compound; symmetry; system; method; remark; result
tetragonal YScAs; P4/nmm, #129; -; GAM; -; density of states within about 0.2 eV of the Fermi level 0.765 states/eV per atom
Heusler YCu2In; Fm-3m, #225; (110) face, t_film = 4.6 Å; r²SCAN; doubtful; density of states within about 0.2 eV of the Fermi level 0.473 states/eV per atom
tetragonal Cr2CoB2; P4/mbm, #127; -; r²SCAN; -; "density of states within about 0.2 eV of the Fermi level 0.505 states/eV per atom; spin polarisation near the Fermi level 44.92 %; largest spin moment on one atom 1.731 μB"
cubic HfAgCuIn; F-43m, #216; (110) face, t_film = 6.9 Å; PBEsol; -; density of states within about 0.2 eV of the Fermi level 0.720 states/eV per atom
orthorhombic Ba4GaO; Pmn21, #31; (100) face, t_film = 10.6 Å; PBEsol; -; density of states within about 0.2 eV of the Fermi level 0.699 states/eV per atom
orthorhombic AuAg4In; Cmmm, #65; -; PBEsol; -; "density of states within about 0.2 eV of the Fermi level 0.287 states/eV per atom; shear modulus (Hill average) 29.97 GPa; Young's modulus (Hill average) 82.83 GPa; Poisson's ratio (Hill average) 0.382; longitudinal speed of sound in a polycrystal 3.646 km/s; transverse speed of sound in a polycrystal 1.593 km/s"
monoclinic In2Al; C2/c, #15; (001) face, t_film = 11.1 Å; PBEsol+D3(BJ); doubtful; density of states within about 0.2 eV of the Fermi level 0.499 states/eV per atom
CoTeS; P3m1; sheet, 4 layers; rMS-RPBEl; -; density of states within about 0.2 eV of the Fermi level 0.455 states/eV per atom
orthorhombic ZnGaSnSb3; Imm2, #44; -; LDA; -; density of states within about 0.2 eV of the Fermi level 0.049 states/eV per atom
hexagonal La3IrNi2Sn3; P-62m, #189; (10-10) face, t_film = 6.4 Å; PBEsol; -; density of states within about 0.2 eV of the Fermi level 0.819 states/eV per atom
monoclinic Fe2Pt2Pd5; C2/m, #12; (100) face, t_film = 8.2 Å; PBEsol; -; "density of states within about 0.2 eV of the Fermi level 1.067 states/eV per atom; spin polarisation near the Fermi level -35.24 %; largest spin moment on one atom 3.266 μB"
orthorhombic Sr2Au; Pnnm, #58; -; optB88-vdW; -; density of states within about 0.2 eV of the Fermi level 0.585 states/eV per atom
Hf2Nb2Zn; I4/mmm; -; vdW-DF-C09; -; density of states within about 0.2 eV of the Fermi level 1.004 states/eV per atom
cubic MgScAu2; Fm-3m, #225; -; LDA; -; "density of states within about 0.2 eV of the Fermi level 0.530 states/eV per atom; mean Fermi velocity 7.051 10⁵ m/s"
tetragonal HfCoGe2; P4/nmm, #129; (101) face, t_film = 10.4 Å; r²SCAN; -; density of states within about 0.2 eV of the Fermi level 0.581 states/eV per atom
Y3Ni2Si2; Immm; -; LDA; -; density of states within about 0.2 eV of the Fermi level 0.788 states/eV per atom